Calculated properties

## MoHfCa2O6 in P21/c, monoclinic
r2SCAN+U results
site magnetic moment (max.): 1.05 Bohr magnetons
net magnetization: 0.00 T
energy of the lowest non-ferromagnetic order relative to the ferromagnetic state: -37 meV per magnetic atom

## Mn3Rb4Cl12 in Cmmm, orthorhombic
GGA-PBE results
site magnetic moment (max.): 4.09 Bohr magnetons
net magnetization: 0.00 T
energy of the lowest non-ferromagnetic order relative to the ferromagnetic state: -30 meV per magnetic atom